First-principles data

DD-r2SCAN run on α-quartz silicon dioxide (space group P3₂21, No. 154), pair made of a Hf-for-Si substitution and a F-for-O substitution (Hf_Si–F_O), net spin 1 μB at charge 0 and 0 μB at charge -1, in a metastable form at charge 0 (remark: one charge is never the lowest (negative U); it has rearranged away from the named sites; one vibration describes it poorly; other motions may carry the capture; such barriers missed their lab check, and real ones can be far lower) finished: activation barrier for capture of a hole at charge -1, Marcus model = 1.04 eV
hybrid DFT (HSE06) run on zincblende SiGe (space group F4̄3m, No. 216), pair made of a H interstitial defect and a vacant Ge site (Hᵢ–Va_Ge), an ordered alloy, net spin 1 μB at charge 0 and 0 μB at charge -1 (remark: the same atoms are lower as another defect; the spin is unsure; from an extrapolated curve; such barriers missed their lab check, and real ones can be far lower) finished: activation barrier for capture of a hole at charge -1, Marcus model = 0.02 eV
HISS run on monoclinic ZrO2 (space group P21/c), C on O's site, on the O site with 3 Zr neighbours at a mean 2.09 Å, net spin 0 μB at charge +4 and 1 μB at charge +3 (remark: it has rearranged away from the named sites; such barriers missed their lab check, and real ones can be far lower) finished: Marcus-theory energy barrier to electron capture, initial charge +4 = 0.47 eV
HISS run on 4H-SiC (space group P63mc), Mg on Si's site next to Mg on Si's site, on the quasi-cubic site of Si and the quasi-cubic site of Si, net spin 2 μB at charge -2 and 1 μB at charge -3 (remark: the spin is unsure; the pair isn't bound at some charges; such barriers missed their lab check, and real ones can be far lower) finished: Marcus-theory energy barrier to electron capture, initial charge -2 = 1.28 eV, activation barrier for capture of a hole at charge -3, Marcus model = 0.81 eV
HISS run on rhombohedral LaAlO3 (space group R-3c), vacancy of La, net spin 5 μB at charge +2 and 4 μB at charge +1 (remark: a real capture probably passes through an excited state; the carrier changes its orbital on the way; from an extrapolated curve; such barriers missed their lab check, and real ones can be far lower) finished: activation barrier for capture of a hole at charge +1, Marcus model = 0.09 eV
DFT (r2SCAN) run on zincblende zinc(II) sulfide, S-on-Zn antisite defect (S_Zn), net spin 1 μB at charge +1 and 0 μB at charge 0 (remark: other motions may carry the capture; the carrier changes its orbital on the way; one vibration describes it poorly; from an extrapolated curve; such barriers missed their lab check, and real ones can be far lower) finished: Marcus-theory energy barrier to electron capture, initial charge +1 = 1.53 eV
DFT (r2SCAN) run on 2H-aluminium nitride, P-for-Al substitution (P_Al), net spin 0 μB at charge 0 and 1 μB at charge -1 (remark: one charge is never the lowest (negative U); from an extrapolated curve; such barriers missed their lab check, and real ones can be far lower) finished: Marcus-theory energy barrier to electron capture, initial charge 0 = 0.16 eV, activation barrier for capture of a hole at charge -1, Marcus model = 0.90 eV
hybrid DFT (HSE06) run on monoclinic hafnium dioxide, pair made of a Si-for-Hf substitution and a Si-for-Hf substitution (Si_Hf–Si_Hf), net spin 0 μB at charge 0 and 1 μB at charge -1 (remark: one charge is never the lowest (negative U); one vibration describes it poorly; the host also self-traps holes; from an extrapolated curve; such barriers missed their lab check, and real ones can be far lower) finished: activation barrier for capture of a hole at charge -1, Marcus model = 0.57 eV